Compound  System  Method  Remark  Result
near-interface H interstitial in HfSiO₄/Si(001)  0.1 Å into the Si from interface 1, the upper (001) face of Si against HfSiO4, bonded to 1 O at charge +1, bonded to 1 Si at charge -1  HISS  one site in one model; one charge is only metastable; includes a wider rearrangement of the stack; its rebonding leaves an atom further out short of a bond; not converged with the cell's size; the same calculation in HSE06 missed its lab check  E(+1/0) − EV, with EV of Si 2.24 eV
O atom substituting the N of an N dangling bond with two Si back-bonds near the interface of Si₂N₂O with Si(001)  0.4 Å into the a-Si₂N₂O from interface 1  HSE  one site in one model; a metastable level; this method missed its lab check  E(+2/+1) − EV, with EV of Si 0.50 eV
interstitial H near the interface of ZrO₂/SiO₂ on Si(001)  interface 2, first SiO₂/ZrO₂ contact, site 0.7 Å inside a-SiO₂, coordinated by 1 O at q = +1, by 2 Zr at q = -1  HISS  one site in one model; its depth differs with its charge; the same calculation in HSE06 missed its lab check  E(+1/-1) − EV, with EV of Si 0.72 eV
H-decorated P_Si near the (001) Si–Si₄O₅N₂ interface  distance from interface 1 into the Si: 3.5 Å  HSE  one site in one model; its depth differs with its charge; this method missed its lab check  E(+2/0) − EV, with EV of Si 0.34 eV
interstitial H near the interface of nitrided SiO2 on Si(110)  5.1 Å from interface 2 in a-SiO₂, bonded to 1 O for q = +1 and to 1 Si for q = -1  HSE  one site in one model; its depth differs with its charge; this method missed its lab check  E(+1/-1) − EV, with EV of Si 0.78 eV; depth of the (+1/-1) transition level below the Si conduction band edge 0.34 eV; E(+1/-1) − EV, with EV of amorphous SiO₂ 4.35 eV; energy from the +1/-1 transition level up to the amorphous SiO₂ CBM 3.12 eV
fluorine–nitrogen-vacancy complex in the vicinity of the Si(001)–Si₃N₄ interface  2.1 Å into the a-Si₃N₄ from interface 1  r²SCAN  one site in one model; one charge is only metastable; includes a wider rearrangement of the stack; the defect moves or rebonds away from this site; the same calculation in HSE06 missed its lab check  E(0/-1) − EV, with EV of Si 2.06 eV
H-decorated B_Si near the (001) Si–HfO₂ interface  depth 8.6 Å in the Si, upper (001) face against HfO₂, interface 1  r²SCAN  one site in one model; one charge is only metastable; the same calculation in HSE06 missed its lab check  E(0/-1) − EV, with EV of Si 0.99 eV
interstitial O near the interface of Hf₀.₅Zr₀.₅O₂/SiO₂ on Si(001)  0.6 Å deep in the Si from interface 1, upper Si(001) surface facing SiO₂, bonds to 2 Si at charge 0 vs. 2 Si at charge -2  r²SCAN  one site in one model; a metastable level in HSE06; its rebonding leaves an atom further out short of a bond; not converged with the cell's size; its depth differs with its charge; the same calculation in HSE06 missed its lab check  E(-1/-2) − EV, with EV of Si 0.67 eV
interstitial O near the interface of Al2O3 on Si(001)  0.6 Å into the Si from interface 2, the lower (001) face of Si against Al2O3, bonded to 2 Si at charge 0, bonded to 2 Al at charge -2  HISS  one site in one model; a metastable level in HSE06; not converged with the cell's size; its depth differs with its charge; the same calculation in HSE06 missed its lab check  E(-1/-2) − EV, with EV of Si 0.79 eV